B3LYP-D4/C-PCM with 12 explicit outer waters predicts that [Co(NH₂OH)(H₂O)₅]²⁺ in aqueous solution (octahedral, quartet, ligand bound by 1 O on N, protonated at amine N; ligand, in any protonation state: hydroxylamine) has a mean bond length from Co to the ligand's O on N of 2.103 Å, a Co–water bond distance (avg.) of 2.148 Å, a total number of HBs donated to the outer solvating waters of 11 and a number of H-bonds accepted by the solute from the outer waters of 5.